Simulation summary

V3Fe2ZnO11 in P-1, no. 2
functional: r2SCAN+U
K0: 101 GPa

BiAl3Te3 in Cm
functional: r2SCAN+rVV10
K0: 37 GPa

TiCuBaTe3 in Cmcm, no. 63
functional: PBEsol
K0: 46 GPa

B3O3N in P63/mmc, no. 194
functional: r²SCAN
K0: 95 GPa

ZrK3SeBrF4 in I4mm, no. 107
functional: r²SCAN
K0: 25 GPa

NiTaB in Pmmn, no. 59
functional: r²SCAN
K0: 288 GPa

IrFe3Ca2Si4 in P1, no. 1
functional: r²SCAN
K0: 107 GPa

Li5AlS4 in Pnma
functional: r²SCAN
K0: 36 GPa

GaIrOsHf in F-43m, no. 216
functional: r2SCAN+rVV10
K0: 251 GPa

RhMnB in Amm2, no. 38
functional: r²SCAN
K0: 203 GPa

Rh6Mg5Sb in Immm, no. 71
functional: r²SCAN
K0: 140 GPa

Y3Se2S in Immm, no. 71
functional: r²SCAN
K0: 87 GPa

GeSeS in P-4, no. 81
functional: r2SCAN+rVV10
K0: 25 GPa

ordered Mg0.75Zn0.25O in P-6m2, no. 187
functional: r²SCAN
K0: 143 GPa

ordered FeGe0.2Si0.8 in P212121, no. 19
functional: r²SCAN
K0: 186 GPa

NiFeBaP2 in I-4m2, no. 119
functional: r²SCAN
K0: 76 GPa